[optB88-vdW//r²SCAN+rVV10] amorphous SiO2 with 4.1 OH/nm², reaction OH* + HexSH → C6H13S* + H2O (HexSH = hexanethiol), simulation cell cross-section 1.45 nm² (remark: r2SCAN+rVV10 missed its lab check on barriers; one patch of a glass that a learned potential made; the slab has a lower form): activation barrier (from the adsorbed state) = 1.48 eV, transition-state energy (relative to the separated reactants) = 0.19 eV
[DD-r²SCAN] InGaZnO4 (P2/m), Sn on Ga's site next to interstitial H, with its cations ordered, net spin 1 μB at charge +1 and 0 μB at charge 0, in a metastable form at charge +1 (remark: one charge is never the lowest (negative U); the pair isn't bound at some charges): mass-weighted displacement ΔQ between the charge states (+1/0) = 3.82 amu^½ Å, largest displacement of an atom between the charge states (+1/0) = 0.73 Å
[scalar-relativistic LDA] single gas-phase pair of neutral Be and Tc atoms, b = 0 trajectory on the lowest electronic state found, as a function of relative translational energy (remark: not checked against measurements): distance of closest approach (at 1 eV) = 1.468 Å, distance of closest approach (at 3 eV) = 1.374 Å, distance of closest approach (at 10 eV) = 1.187 Å, distance of closest approach (at 30 eV) = 0.982 Å, distance of closest approach (at 100 eV) = 0.751 Å, distance of closest approach (at 300 eV) = 0.541 Å
[PBEsol on r²SCAN geometries] GaN (#216), (110) antiphase domain boundary with a lateral shift (remark: not checked against measurements): fault energy = 1257 mJ/m²
[r²SCAN+rVV10] NH2/NH-terminated β-Si3N4(10-10) (4.5 NH2/nm², 4.5 NH/nm²), etch step (*N)3Si(NH2) + HF(g) + HF(g) → (*N)3SiF + HF(g) + NH3(g) (HF replacing NH2, with a second HF as the proton's relay), supercell cross-section 1.32 nm²: length of the new Si-F bond in the product = 1.62 Å
[r²SCAN on r²SCAN+rVV10 geometries] bare Al(111), surface Al atom (bonded to 6 Al, and to Cl of the adsorbate; 0.4 Å above the adsorbate-free surface's top heavy atom) beside intact adsorbed MoO2Cl2, coverage 0.91 per nm² (remark: partly dissociated, with a bond stretched by over 18%; at best metastable, as a reacted form is lower): Bader charge of Al (ground state) = 0.57 e, Bader charge of Al (with the core hole, counting its charge) = -0.57 e
[HSE06 on r²SCAN geometries] amorphous In-Ga oxide (In:Ga = 3:1), O atom (bonded to 3 In; 2.95 Å from the defect) at an O vacancy (charge +2; the missing O was bonded to 2 In and 1 Ga; nearest metals In at 2.1 Å, Ga at 2.4 Å, In at 2.8 Å, In at 3.1 Å and In at 3.5 Å) (remark: such values missed their lab check; a learned potential made the glass; includes a lasting rearrangement of the glass): quadrupole coupling C_Q of ¹⁷O = 6.37 MHz
[DD-PBE0] substitutional F on the O site in amorphous Ga-Zn-O (Ga:Zn = 1:2), oxygen position formerly bound to gallium (1.82 Å) and zinc (1.92, 1.99 Å), electron chemical potential at the CBM, atomic references ½F2 and ½O2 (remark: a learned potential made the glass; not checked against measurements; one site in one model): formation energy (charge +1) = -0.10 eV
[HSE06 on r²SCAN geometries] a-InGaZnO (In:Ga:Zn = 2:1:1), O atom (bonded to 2 In and 1 Zn; 3.26 Å from the defect) at an O vacancy holding two H (charge 0; as two H on metals; the missing O was bonded to 4 In; nearest metals In at 1.9 Å, In at 2.4 Å, In at 2.6 Å, In at 3.5 Å and In at 3.6 Å) (remark: such values missed their lab check; a learned potential made the glass; includes a lasting rearrangement of the glass): quadrupole coupling C_Q of ¹⁷O = -3.94 MHz
[rev-vdW-DF2 with HSE06 band edges] rhombohedral LiNbO3 (#161), Li-site Mo (MoLi), chemical potentials referenced to the elemental phases (remark: an unsure finite-size correction; not checked against measurements): formation energy with Fermi level in mid gap = -0.51 eV, most stable charge with Fermi level in mid gap = 5 e
[DFT-PBEsol] wurtzite BeO with Zn on 16.7% of the cation sites, stress-free, one quasi-random Be40Zn8O48 cell, single domain (remark: not checked against measurements): piezoelectric constant e33 = 0.52 C/m², piezoelectric constant e31 = -0.31 C/m², piezoelectric constant e15 = -0.16 C/m², piezoelectric constant e31,f of a clamped film = -0.45 C/m²
[rev-vdW-DF2] clean Cu(100), ordered monolayer of the phosphonic acid C12H27O3P (R-PO(OH)2 → RPO3H* + ½ H2, R = dodecyl), 3.94 molecules/nm², 1 per cell (remark: this kind of calculation missed its lab check; such changes were mostly too negative): change in work function on coating = -1.40 eV
[DFT-HSE06] oxygen vacancy with 2 incorporated hydrogen atoms near the interface of amorphous SiO2 on amorphous InGaZnO4, depth in a-InGaZnO4 = 0.7 Å, relative to interface 2 (remark: one site in one model): net spin moment (charge state 0) = 0.00 μB
[harmonic transition-state theory on r²SCAN+rVV10//rev-vdW-DF2] H-elimination step cyclo[C(CHCH2)CHCH(O)CHCHCH]* → cyclo[C(CCH2)CHCH(O)CHCHCH]* + H* on an Mo(111) slab (remark: the same calculation in rev-vdW-DF2 missed its lab check on barriers): log10 of the forward rate constant in s⁻¹ (200 °C) = 5.7, log10 of the forward rate constant in s⁻¹ (300 °C) = 7.0, log10 of the forward rate constant in s⁻¹ (400 °C) = 7.9, log10 of the backward rate constant in s⁻¹ (300 °C, per site at unit coverages) = 7.2
[LAK on r²SCAN geometries] heavily doped InAs (F-43m) with 3.7% substitution of In by Mg ([Mg] = 6.6×10²⁰ cm⁻³), ordered doping with neutral centers, lattice parameters constrained to undoped r2SCAN+rVV10 values, excluding spin-orbit coupling (remark: not checked against measurements): number of free holes per dopant = 1
[PBE0-D3(BJ)//ωB97X-D3(BJ)] gas-phase negative ion formation via e⁻ + ReI2 → ReI + I⁻ (remark: not checked against measurements; a ground state's spin is unsure): thermochemical threshold energy at 0 K = 0.51 eV
[transition-state theory on optB88-vdW//r²SCAN+rVV10] clean W(110), reaction [C2H5S]* + HfCp(NMe2)3 → NMe2* + [C2H5S]Hf(C5H5)(NMe2)2 (HfCp(NMe2)3 = (cyclopentadienyl)tris(dimethylamido)hafnium) at a full inhibitor layer of ethanethiol (bound by EtSH → C2H5S* + ½ H2; 6.1 per nm²), less one molecule per cell,, 1.48 nm² surface unit cell, gas-phase pressure of 10 Pa (remark: not checked against measurements; from a constrained structure, not a true saddle; the final products' energy is unknown; with estimated vibrations): log10 of the net rate per site in s⁻¹, ignoring competing reactions (150 °C) = -24.6, log10 of the net rate per site in s⁻¹, ignoring competing reactions (250 °C) = -21.3, log10 of the net rate per site in s⁻¹, ignoring competing reactions (350 °C) = -19.0
[r²SCAN + transition-state theory with r²SCAN vibrations] Pt2Si (I4/mmm), Pt-Si divacancy (remark: this method missed its lab check on diffusion in compounds): log10 of the defect's own diffusion coefficient in cm²/s at 300 °C (in the basal plane) = -12.0
[PBEsol with a finer k-mesh on r²SCAN+rVV10 geometries] t-phase (P42/nmc) HfO2(100) capacitor with shorted top and bottom Mo(110) electrodes, 8 cation planes thick, clamped to the polar phase's lattice, pseudocubic indices, fourfold axis in the plane along the polar phase's long axis, bcc Mo strained to fit the film, abrupt single-domain model (remark: the same calculation in HSE06 missed its lab check): electron barrier (mean of both interfaces) = 1.19 eV, hole barrier (mean of both interfaces) = 3.24 eV
[PBEsol ΔSCF on r²SCAN geometries] monoclinic HfO2, complex of a H interstitial and O-site S (H_i–S_O), charge +1, on the O site with 3 Hf at 2.04 to 2.14 Å, atom: Hf with 6 O at 2.04 to 2.27 Å and 1 S at 2.57 Å, 2.6 Å from the defect (remark: such values missed their lab check, which had only other elements; the frozen core may make Hf's shifts 10 to 20% too large): core-level Hf 4f binding-energy shift (relative to the perfect crystal) = 0.15 eV
[a mean-field microkinetic model on rev-vdW-DF2 (worse than guessing on published processes)] thermal ALD process for RuAl with RuCl4 as the first precursor and Al(CH3)3 as the second reactant on Al-terminated RuAl(100), doses: 10 Pa for 2 s then 100 Pa for 10 s, with 5 s purges (remark: this model missed its lab check; growth from the precursor alone may be false; saturation is unsure, as dense layers rebuild the surface; unlimited, CVD-like growth from an endless supply of gas, with solid C favoured; not yet steady): net Al growth per cycle (300 °C) = 3.7 atoms/nm², net Ru growth per cycle (300 °C) = 3.0 atoms/nm²
[transition-state theory on optB88-vdW//r²SCAN+rVV10] clean (100)-oriented TiN surface, reaction Hf(NMe2)4 → C8H23HfN4* + H* (by C-H scission, on the surface's metal atoms; Hf(NMe2)4 = tetrakis(dimethylamido)hafnium) at a full inhibitor layer of pyridine (bound by pyridine → C5H4N* + ½ H2; 4.5 per nm²), less one molecule per cell,, 1.78 nm² surface unit cell, gas-phase pressure of 10 Pa (remark: not checked against measurements; a higher saddle may lie on the way; with estimated vibrations): log10 of the reverse rate constant in s⁻¹ (250 °C) = 11.6, log10 of the reaction probability per collision (250 °C) = -25.5
[ωB97M-V//ωB97X-D3(BJ)] F⁻ + CF2CF2CN⁺ ion-pair channel of gas-phase C2F5CN under electron impact, parent molecule: pentafluoropropionitrile (remark: not checked against measurements): thermochemical threshold energy at 0 K = 11.33 eV
[harmonic transition-state theory on rev-vdW-DF2] the reaction CH3I* → CH3* + I* on Hf/N-terminated HfN(100) (remark: this method missed its lab check on barriers; the program warned about an electronic state; no saddle, as the path falls straight to the products; a reactant or product has no intact minimum): log10 of the backward rate constant in s⁻¹ (300 °C, per site at unit coverages) = -9.1